Calculated properties

compound	symmetry	system	method	remark	result
rutile SnO2	-	substitutional rhodium on the tin site, total magnetic moment 2 μB for q = +1 and 1 μB for q = 0	DD-r2SCAN	-	mass-weighted displacement ΔQ between the charge states (+1/0) 1.19 amu^½ Å; largest displacement of an atom between the charge states (+1/0) 0.05 Å
oxygen vacancy (V_O) close to the interface between amorphous Y2O3 and amorphous SiO2	-	distance to interface 1 = 5.6 Å, in a-SiO2, Si coordination number 2	HSE06	one site in one model; a metastable level; includes a wider rearrangement of the stack; an unsure charge correction; this method missed its lab check; includes rebonding	mass-weighted displacement ΔQ between the charge states (+2/+1) 13.1 amu^½ Å
α-Al2O3	R-3c	substitutional rhenium on the aluminum site, total magnetic moment 3 μB for q = +1 and 2 μB for q = 0	HISS	-	mass-weighted displacement ΔQ between the charge states (+1/0) 0.98 amu^½ Å; largest displacement of an atom between the charge states (+1/0) 0.08 Å
cubic Y2O3	-	substitutional tin on the yttrium site, Y site in a shell of 6 O, mean radius 2.28 Å, charge states -2 and -3 with net moments of 1 μB and 0 μB respectively	DD-r2SCAN	one charge is never the lowest (negative U)	mass-weighted displacement ΔQ between the charge states (-2/-3) 2.15 amu^½ Å; largest displacement of an atom between the charge states (-2/-3) 0.19 Å
beta-Ga2O3	-	substitutional selenium on the oxygen site, O site in a shell of 4 Ga, mean radius 2.01 Å, charge states +5 and +4 with net moments of 1 μB and 0 μB respectively	HISS	it has rearranged away from the named sites; one charge is never the lowest (negative U); an unsure charge correction	mass-weighted displacement ΔQ between the charge states (+5/+4) 3.07 amu^½ Å; largest displacement of an atom between the charge states (+5/+4) 0.20 Å
wurtzite AlN	P63mc	S on N's site, net spin 0 μB at charge +1 and 1 μB at charge 0	HSE06	-	mass-weighted displacement ΔQ between the charge states (+1/0) 1.87 amu^½ Å; largest displacement of an atom between the charge states (+1/0) 0.21 Å
Si	-	interstitial silicon, total magnetic moment 0 μB for q = +2 and 1 μB for q = +1	DD-r2SCAN	one charge is never the lowest (negative U)	mass-weighted displacement ΔQ between the charge states (+2/+1) 3.03 amu^½ Å; largest displacement of an atom between the charge states (+2/+1) 0.51 Å
rutile TiO2	-	titanium-site vacancy, net spin moment: 0 μB for charge -2, 1 μB for charge -3, metastable defect configuration for charge -3	HISS	one charge is never the lowest (negative U); depends on the cell's size	mass-weighted displacement ΔQ between the charge states (-2/-3) 1.29 amu^½ Å; largest displacement of an atom between the charge states (-2/-3) 0.12 Å
interstitial Si near the interface of HfO2/SiO2 on Si(001)	-	2.5 Å into the amorphous HfO2 from interface 2, the first interface of SiO2 with HfO2, bonded to 1 Hf + 3 O at charge +2, bonded to 1 Hf + 3 O at charge 0	HSE06	one site in one model; one charge is only metastable; the glass itself may hold the carrier; includes a wider rearrangement of the stack; not converged with the cell's size; this method missed its lab check; includes rebonding	mass-weighted displacement ΔQ between the charge states (+2/+1) 16.2 amu^½ Å
h-BN	-	interstitial hydrogen atom, total magnetic moment 0 μB for q = +1 and 1 μB for q = 0	r2SCAN	one charge is never the lowest (negative U)	mass-weighted displacement ΔQ between the charge states (+1/0) 2.30 amu^½ Å; largest displacement of an atom between the charge states (+1/0) 0.57 Å
InGaZnO4	P2/m	Ga on Zn's site next to a vacancy of Zn, with its cations ordered, net spin 1 μB at charge 0 and 0 μB at charge -1	r2SCAN	one charge is never the lowest (negative U)	mass-weighted displacement ΔQ between the charge states (0/-1) 1.14 amu^½ Å; largest displacement of an atom between the charge states (0/-1) 0.05 Å
diamond-cubic Ge	Fd-3m	Bi on Ge's site next to S on Ge's site, net spin 1 μB at charge 0 and 0 μB at charge -1	DD-r2SCAN	it has rearranged away from the named sites; one charge is never the lowest (negative U)	mass-weighted displacement ΔQ between the charge states (0/-1) 5.58 amu^½ Å; largest displacement of an atom between the charge states (0/-1) 0.40 Å
tetragonal SrTiO3	I4/mcm	Os on Ti's site, net spin 1 μB at charge -1 and 0 μB at charge -2	r2SCAN	depends on the cell's size; may include a distortion of the host itself	mass-weighted displacement ΔQ between the charge states (-1/-2) 0.85 amu^½ Å; largest displacement of an atom between the charge states (-1/-2) 0.03 Å
GaAs	-	complex of substitutional oxygen on the arsenic site and an interstitial hydrogen atom, total magnetic moment 0 μB for q = +2 and 1 μB for q = +1	HSE06	one charge is never the lowest (negative U)	mass-weighted displacement ΔQ between the charge states (+2/+1) 4.53 amu^½ Å; largest displacement of an atom between the charge states (+2/+1) 0.89 Å
zinc-blende InP	F-43m	Tc on In's site, net spin 1 μB at charge +1 and 0 μB at charge 0	HISS	-	mass-weighted displacement ΔQ between the charge states (+1/0) 1.40 amu^½ Å; largest displacement of an atom between the charge states (+1/0) 0.04 Å
ceria (CeO2)	-	substitutional scandium on the cerium site, total magnetic moment 1 μB for q = 0 and 0 μB for q = -1	r2SCAN	-	mass-weighted displacement ΔQ between the charge states (0/-1) 2.68 amu^½ Å; largest displacement of an atom between the charge states (0/-1) 0.20 Å